Computed values

Calculations on the Si(OSiH3)3-OSiH3 + HF2⁻ + NH4⁺ reaction (aqueous, Si-O cleavage, SiO2 cluster model) (explicit solvation by 3 extra waters, 1 molar etchant in preassociated form, associative channel) with ωB97M-V/SMD//B3LYP-D4 (remark: this method missed its lab check) yield a gas-phase electronic energy term in the Gibbs free energy barrier ΔG‡ at 25 °C of -31.7 kJ/mol, a contribution of implicit solvation to the free energy of activation at 25 °C of 17.0 kJ/mol, a ZPE contribution to ΔG‡ at 25 °C of 7.1 kJ/mol, a thermal enthalpy component of the free energy barrier at 25 °C of -5.3 kJ/mol and a −TΔS contribution to ΔG‡ at 25 °C of 73.4 kJ/mol.
With HSE06 on r2SCAN geometries, we obtain for an O atom (bonded to 2 In, 1 Ga and 1 Zn; 3.99 Å from the defect) at interstitial H (charge -1; as a hydroxyl; nearest metals Zn at 2.2 Å, In at 2.4 Å, In at 2.6 Å, Zn at 2.7 Å and Zn at 2.8 Å) in amorphous In-Ga-Zn oxide (In:Ga:Zn = 2:1:3) (remark: such values missed their lab check; a learned potential made the glass; it may ionize in a larger cell; metals trap two of the electrons, and in HSE06 such forms are almost never as stable as charge +1) a C_Q(¹⁷O) of 2.63 MHz.
With GGA-PBEsol, we obtain for the band of the bend of CH bonded to two C and Hf (mixed with the C-C stretch of CH bonded to two C and Hf; the 3rd highest in wavenumber of 5 such; 2 modes per cell) at the reacting site before the step O-Hf(C5H5)(OH)2* + H2O → O-Hf(OH)3* + CpH (earlier: HfCp(NMe2)3 binds at O-H and loses NMe2 as HNMe2, then H2O replaces the grafted group's NMe2 with OH, releasing HNMe2 (twice)) on hydroxylated (101) face of α-cristobalite SiO2 with 4.9 OH nm⁻² present as single silanols (1.6 nm² per periodic cell) (remark: such values missed their lab check in r2SCAN+rVV10) an intensity-weighted harmonic frequency ΣI_iω_i/ΣI_i of 1005 cm-1.
Calculations on the metal atom (of those within 4 Å) whose 1s level changes most at interstitial H (charge +1) in a-In–Ga–Zn–O with cation ratio In:Ga:Zn = 5:1:6 with HSE06 ΔSCF on r2SCAN geometries (remark: not checked against measurements; a learned potential made the glass; without the cell's charged background, about 0.2 eV higher per unit of positive charge; some sites include a lasting rearrangement of the glass) yield an average In 3d binding energy shift for 13 sites occupied by In, with respect to the In average in the defect-free film of 0.41 eV, a lowest In 3d binding energy shift among 13 In sites with respect to the In average in the defect-free film of -0.07 eV and an Eb(In 3d, highest of 13 In sites) − Eb(In 3d, defect-free film mean) of 1.00 eV.
With RPBE ΔSCF on r2SCAN+rVV10 geometries, we obtain for a surface Ir atom (bonded to 9 Ir, and to O of the adsorbate; level with the adsorbate-free surface's top heavy atom; one of 2 alike) beside the adsorbed product of the step Cu(acac)2 → Cu(acac)* + acac* on pristine Ir(111) (surface concentration Γ = 0.98 nm⁻²) (remark: its lab check passed, but had no case like this; the product may have lower forms) a BE(Ir 4f7/2) relative to the Fermi edge with single-line experimental calibration of 60.64 eV and an Ir 4f7/2 core-level shift with respect to the substrate line of -0.17 eV.
With GGA-PBEsol, we obtain for the band of the bend of OH bonded to Si (mixed with the Si-O stretch of OH bonded to Si; 2 modes per cell) at the reacting site after the step O-H* + HfCl4 → O-HfCl3* + HCl on Si0.5Ge0.5(100), with OH on each dimer's Si and H on its Ge, on alternate sides of the row (1.2 nm² cell) (remark: not checked against measurements; one random arrangement of the alloy; the product may have lower forms; rough, from few k-points) a total in-plane IR intensity per cell (both components added) of 310 km/mol.
Calculations on a shorted metal-ferroelectric-metal structure of Pca2_1 Hf0.5Zr0.5O2(001) with W(110) as top and bottom electrodes (8 cation planes thick, ordered alloy, bcc W strained to fit the film, abrupt single-domain model, polarization counted from cubic fluorite, with 1 O added for each outermost cation at its top interface, at the top electrode) with PBEsol on r2SCAN+rVV10 geometries (remark: the same calculation in r2SCAN+rVV10 missed its lab check; includes any change in the interface's bonding) yield an electron barrier change ΔΦn upon polarization switching (away from the electrode minus toward it) of 0.52 eV.
With r²SCAN, we obtain for N vacancy near the amorphous Al2O3/amorphous Si3N4 interface (depth 3.1 Å in a-Si3N4 from interface 2, site with 3 Si bonds, Fermi level at the a-Si3N4 valence-band maximum, referenced to N2 molecules) (remark: one site in one model; not checked against measurements) an E^f (q = +3) of 2.59 eV, an E^f (q = 0) of 4.21 eV and an E^f (q = -1) of 5.99 eV.
Calculations on cleavage of Si(SiH3)2(OH)-H at the Si-H bond by OH⁻ in the presence of N(CH3)4⁺ in aqueous solution, as a model of silicon (1 M pre-complexed etchant, +3 explicit H2O, associative route, alternative to the lowest route found) with ωB97M-V/SMD//B3LYP-D4 (remark: this method missed its lab check) yield a ΔG‡(25 °C, largest rise from reactants or any earlier minimum) of 64.8 kJ/mol.
With HSE06 on r2SCAN geometries, we obtain for a Ga atom (bonded to 4 O; 3.17 Å from the defect) at an O vacancy (charge +2; the missing O was bonded to 1 In and 2 Ga; nearest metals Ga at 2.3 Å, Ga at 2.4 Å, In at 2.6 Å, Zn at 2.8 Å and Ga at 3.1 Å) in amorphous In-Ga-Zn oxide (In:Ga:Zn = 2:3:1) (remark: such values missed their lab check; a learned potential made the glass; includes a lasting rearrangement of the glass) a gallium-71 quadrupolar coupling C_Q of 19.7 MHz.
Calculations on a Zn atom (bonded to 3 O; to 4 O without the defect; 2.20 Å from the defect) at an O vacancy (charge 0; the missing O was bonded to 1 Ga and 2 Zn; nearest metals Zn at 1.3 Å, Ga at 1.6 Å, Zn at 2.2 Å, Zn at 3.4 Å and Ga at 3.4 Å) in amorphous ternary oxide containing gallium and zinc in a mole ratio of 1 to 2 with HSE06 on r2SCAN geometries (remark: such values missed their lab check; a learned potential made the glass) yield a ⁶⁷Zn NMR quadrupolar coupling parameter C_Q of 46.2 MHz.
With HSE, we obtain for a substitutional N impurity at the O site paired with a substitutional Y impurity at the Zr site in HfZrO4 (HZO) (space group Pc) (polar orthorhombic phase, Hf and Zr in alternate (001) planes, charge +3, spin 1/2, on the O site with 1 Hf and 2 Zr at a mean 2.11 Å, about C1 symmetry, nucleus: Zr with 7 O at 2.07 to 2.36 Å, 3.2 Å from the atom with the most spin) (remark: the isotropic part is numerically unsure by about 3 MHz; the isotropic part lacks core polarization) an isotropic hyperfine parameter a for zirconium-91 of -15.1 MHz.
With DD-PBE0 on HSE06 geometries, we obtain for an Au substitutional paired with a Te substitutional in diamond cubic silicon (charge +1, spin 1, about C3v symmetry, nucleus: Au with 3 Si at 2.40 Å and 1 Te at 2.74 Å, part of the defect and with the most spin) (remark: transition-metal guests' couplings missed their lab check; the ground state is unsure; the orbital term is left out, and may be large) an isotropic hyperfine parameter a for ¹⁹⁷Au of -38.2 MHz and a ¹⁹⁷Au hyperfine anisotropy parameter (A∥ − a_iso)/2 of -10.4 MHz.
With HSE06-D3(BJ)//r2SCAN+rVV10, we obtain for the ligand transfer F* + Ga(CH3)3 → CH3* + GaF(CH3)2, which hands CH3 to a top La atom (originally bonded to 9 F) on (0001) LaF3 (1.33 nm² slab cell) (remark: not checked against measurements) an E_ads before reaction (negative = bound) of -1.10 eV and an energy of reaction from the isolated reactants to the adsorbed products, without desorption of 0.56 eV.
With DD-PBE0 on HSE06 geometries, we obtain for a substitutional Mg impurity at the Al site paired with an O vacancy defect in theta-alumina (space group C2/m) (charge 0, spin 1/2, on the O site with 3 Al at a mean 1.83 Å and the Al site with 6 O at a mean 1.93 Å, about C1 symmetry, nucleus: O with 4 Al at 1.78 to 1.99 Å, 1.78 Å from the atom with the most spin) (remark: this charge is never the stable one) a ¹⁷O isotropic hyperfine coupling constant of -18.2 MHz, an anisotropic ¹⁷O hyperfine coupling constant b (A∥ = a + 2b) of -3.44 MHz, a ¹⁷O quadrupolar coupling constant CQ of -1.12 MHz and an atomic spin population (Voronoi partitioning) of 0.019 electrons.
With DD-PBE0 on HSE06 geometries, we obtain for a substitutional Mn impurity at the Ga site paired with H at an interstitial site in wurtzite gallium nitride (charge 0, spin 5/2, about C3v symmetry, nucleus: Mn with 1 H at 1.90 Å and 4 N at 2.00 to 2.46 Å, part of the defect and with the most spin) (remark: transition-metal guests' couplings missed their lab check; the orbital term is left out, and may be large) a ⁵⁵Mn isotropic hyperfine coupling constant of -14.6 MHz and a uniaxial hyperfine parameter b of manganese-55 (defined by A∥ = a + 2b) of -4.96 MHz.
Calculations on an O atom (bonded to 1 Ga and 2 Zn; 1.81 Å from the defect) at interstitial H (charge +1; as a hydroxyl; nearest metals Zn at 2.4 Å, Ga at 2.5 Å, In at 2.7 Å, Zn at 2.8 Å and Zn at 2.9 Å) in a-In–Ga–Zn–O with cation ratio In:Ga:Zn = 1:2:1 with LAK on r2SCAN geometries (remark: such values missed their lab check; a learned potential made the glass; the sign means little, as η is near 1) yield a C_Q(¹⁷O) of 2.77 MHz.
Calculations on solid Hf2(C6H15NSi)2(NMe2)4 (C6H15NSi has SMILES CC[Si]([N-2])(CC)CC) (molecular crystal, space group P21/c, Z = 2 in the primitive cell, hypothetical structure based on the Ti analogue) with rev-vdW-DF2 yield a Hf-N bond length (avg.) of 2.047 Å, a mean bridged hafnium–hafnium distance of 3.034 Å, a smallest intermolecular C–H separation of 2.68 Å, a minimum intermolecular H–H distance of 2.17 Å and a minimum intermolecular C–C distance of 3.65 Å.
With r2SCAN molecular dynamics, we obtain for a recoiling O atom in InGaZnO4 (layered, Ga/Zn-ordered structure, axes b < a < c, bonded to 3 In and 1 Zn, 182-atom cell at 0 K, kicked along [-0.74 1 -0.52], 51° from pointing at a bonded neighbour, on a line that passes 0.7 Å from the Ga atom 3.8 Å ahead, one trajectory after a recoil of 17.2 eV) (remark: may be off, as a trajectory didn't conserve energy well) a time of maximum potential energy of 130.5 fs, a recoil atom displacement at peak potential energy of 2.52 Å, a Ga–Ga distance of closest approach in the simulation cell of 2.77 Å, a minimum Ga–In pair separation r_min attained in the simulation box of 3.05 Å, a minimum Ga–O pair separation r_min attained in the simulation box of 1.49 Å and a minimum Ga–Zn pair separation r_min attained in the simulation box of 2.89 Å.
With HSE06+D3(BJ), we obtain for an S vacancy near the interface of amorphous Al2O3 on monolayer MoS2 (1.5 Å into the monolayer MoS2 from interface 1, at a site bonded to 3 Mo) (remark: one site in one model; a broken-symmetry spin state) a net spin polarization N↑ − N↓ in charge state -1 of 1 Bohr magnetons, a R_min(Mo-Mo) across the vacancy (charge -1) of 3.08 Å and a Hirshfeld spin population of the most spin-polarized atom, Mo, charge state -1 of 0.64 Bohr magnetons.
With harmonic transition-state theory on r2SCAN+rVV10//rev-vdW-DF2, we obtain for Cl transfer to the surface (NbCl5* → NbCl4* + Cl*) on the Si-terminated NbSi2(10-12) slab with a preadsorbed Nb layer of 16.9 atoms nm⁻² (slab cell with a surface area of 1.53 nm²) (remark: the same calculation in rev-vdW-DF2 missed its lab check on clean surfaces' barriers; the surface itself rearranges; counts from the reactant's rearranged layer; the top may be too high, as its layer is in a higher form than the reactant's; the layer is metastable; only an estimate, as no saddle converged; may be too fast, as any rise to the separated fragments isn't counted) a common logarithm of the reaction probability per molecule striking the surface from the gas at 300 °C of 0.0.
With HSE06 on r2SCAN geometries, we obtain for an O atom (bonded to 1 In and 3 Zn; 2.90 Å from the defect) at interstitial H (charge +1; as a hydroxyl; nearest metals Zn at 2.5 Å, Zn at 2.6 Å, Zn at 2.6 Å, Zn at 2.7 Å and Zn at 2.9 Å) in amorphous ternary oxide containing indium and zinc in a mole ratio of 1 to 2 (remark: such values missed their lab check; a learned potential made the glass) a C_Q(¹⁷O) of -2.33 MHz.
Calculations on a C dangling bond (backed by three C) near the interface of SiO2 on diamond(111) (0.9 Å into the diamond from interface 1) with HSE (remark: one site in one model) yield a net spin polarization N↑ − N↓ in charge state 0 of 1 Bohr magnetons, a nearest-neighbour distance of the C atom (C–C), q = 0 of 1.492 Å, an IAO charge on the carbon atom (q = 0) of 0.00 e and a Hirshfeld spin population of the most spin-polarized atom, C, charge state 0 of 0.61 Bohr magnetons.
With HSE06 ΔSCF, we obtain for a Si atom (bonded to 1 O at 1.65 Å, 2 N at 1.72 to 1.73 Å and 1 Si at 2.30 Å; 1.4 Å from the defect's centre; 1.2 Å into the amorphous Si3N4 from the interface) at an O vacancy (charge 0; 0.2 Å into the amorphous SiO2 from the interface) in a stack of SiO2/Si3N4 (remark: atoms' shifts narrowly missed their lab check; one small model of the interface; the frozen core made Si's shifts 12% too large in test molecules) an EB(Si 2p, with defect) − EB(Si 2p, same atom without defect) of -0.72 eV.
With r²SCAN, we obtain for planar-constrained hexagonal h-GaN with 8.33% of the cations replaced by Ca and 8.33% by Hf (on a wurtzite-phase (0001) template at +2% epitaxial strain, single quasirandom Ga40Ca4Hf4N48 supercell) (remark: the same calculation in HSE06 missed its lab check) a calculated E_gap (counting any defect levels) of 1.70 eV.
Calculations on the gas-phase reaction Ni(acac)2 + NH2 → Ni(CH3C(O)CHC(CH2)O)(acac) + NH3 (acac: acetylacetonate) with ωB97X-D3(BJ) (remark: a ground state's spin is unsure) yield a 298 K reaction entropy at 1 bar of -2.4 J/(mol K) and a change in zero-point energy on reaction of 5.1 kJ/mol.
With harmonic transition-state theory on r2SCAN+rVV10//rev-vdW-DF2, we obtain for the reaction Ti(N(CH3)2)2Cl2* + Si* → Ti(N(CH3)2)2Cl* + SiCl* on Si-terminated C54-TiSi2(111) precovered with 8.8 Si per nm² (1.82 nm² cell) (remark: the same calculation in rev-vdW-DF2 missed its lab check on clean surfaces' barriers; the search may have missed a lower arrangement of the layer; the barrier may be too low, as DFT didn't follow the whole path; may be too fast, as any rise to the separated fragments isn't counted) a log10 of the forward rate constant in s⁻¹ at 200 °C, per site at unit coverages of 9.0, a log10 of the forward rate constant in s⁻¹ at 300 °C, per site at unit coverages of 9.3 and a log10 of the forward rate constant in s⁻¹ at 400 °C, per site at unit coverages of 9.5.
With r²SCAN, we obtain for an O atom (bonded to 2 In, 1 Ga and 1 Zn; 3.42 Å from the defect) at interstitial H (charge -1; as a hydroxyl; nearest metals Zn at 2.4 Å, In at 2.5 Å, Zn at 2.7 Å, In at 2.8 Å and In at 3.0 Å) in a-In–Ga–Zn–O with cation ratio In:Ga:Zn = 4:1:1 (remark: not checked against measurements; a learned potential made the glass; it may ionize in a larger cell; metals trap two of the electrons, and in HSE06 such forms are almost never as stable as charge +1; without the cell's charged background, about 0.2 eV higher per unit of positive charge; with the core hole its sign may differ) an initial-state O 1s core-level shift (CLS) from the mean O binding energy in the defect-free film of 0.02 eV and an O 1s binding energy shift in the initial-state approximation, relative to the same atom without the defect of -0.14 eV.
With DD-PBE0 on HSE06 geometries, we obtain for a substitutional Ca impurity at the Hf site paired with a substitutional Nb impurity at the Hf site in monoclinic hafnium oxide (charge -2, spin 1/2, about C1 symmetry, nucleus: Hf with 7 O at 2.05 to 2.24 Å, 3.41 Å from the atom with the most spin) an atomic spin population (Voronoi partitioning) of 0.005 electrons.
Calculations on S on C's site next to a vacancy of C in 4H-SiC (space group P63mc) (4H polytype, charge +1, spin 1/2, on the hexagonal site of C and the quasi-cubic site of C, about Cs symmetry, nucleus: C with 4 Si at 1.85 to 1.89 Å, 1.89 Å from the atom with the most spin, mean of 2 alike) with r2SCAN on HSE06 geometries (remark: in a test radical the isotropic part was over 25% off the all-electron value) yield an isotropic ¹³C hyperfine coupling constant of 7.30 MHz and a b(¹³C) (where A∥ = a + 2b) of 1.97 MHz.
With DD-r2SCAN, we obtain for a Li substitutional in diamond (carbon) (spin-polarized, total moment 2 μB at charge state +1 and 3 μB at charge state 0) (remark: the spin is unsure) a mass-weighted lattice relaxation ΔQ between the +1 and 0 charge states of 1.12 amu^½ Å and a largest single-atom relaxation between charge states +1 and 0 of 0.40 Å.
With G0W0@ωB97X-D3(BJ)//ωB97X-D3(BJ), we obtain for gaseous TeO (name: tellurium monoxide) (remark: not checked against measurements) an EB of occupied level 1 (numbered from the HOMO, degenerate levels grouped) of 9.4 eV, an EB of occupied level 2 (numbered from the HOMO, degenerate levels grouped) of 11.2 eV, an EB of occupied level 3 (numbered from the HOMO, degenerate levels grouped) of 12.3 eV, an EB of occupied level 4 (numbered from the HOMO, degenerate levels grouped) of 13.0 eV, an EB of occupied level 5 (numbered from the HOMO, degenerate levels grouped) of 18.2 eV and an EB of occupied level 6 (numbered from the HOMO, degenerate levels grouped) of 19.7 eV.